First-principles data

Calculations on Mg3AsBi (space group Pmm2) with SevenNet-0 (machine-learned potential) yield a highest zone-centre vibration of the computed cell of 256.6 cm⁻¹. Calculations on AlInScN3(11-20) (space group P3m1) (9.4 Å slab) with revPBE (remark: doubtful: it includes the strain energy of another functional's geometry) yield a surface energy of 1.8 J/m2.